First-principles data

According to ωB97X-D3(BJ), gaseous Sn(iPr)(NMe2)3⁺ (doublet, cation of: tris(dimethylamido)(isopropyl)tin) has a lowest Hirshfeld spin population of any NMe2 ligand of 0.00 and a highest dimethylamido-group spin population (Hirshfeld) of 0.95. According to ωB97X-D3(BJ), gaseous TiCp(NMe2)3⁻ (doublet, anion of: (cyclopentadienyl)tris(dimethylamido)titanium) has a lowest Hirshfeld spin population of any NMe2 ligand of 0.02 and a highest dimethylamido-group spin population (Hirshfeld) of 0.04. According to ωB97X-D3(BJ), gaseous ZrCp(NMe2)2 (name: (cyclopentadienyl)bis(dimethylamido)zirconium) has a lowest Hirshfeld spin population of any NMe2 ligand of 0.01 and a highest dimethylamido-group spin population (Hirshfeld) of 0.04. At the ωB97X-D3(BJ) level, gaseous AlCl(NMe2)2⁺ (doublet, cation of: chlorobis(dimethylamido)aluminium) shows a lowest Hirshfeld spin population of any NMe2 ligand of 0.02 and a highest dimethylamido-group spin population (Hirshfeld) of 0.94.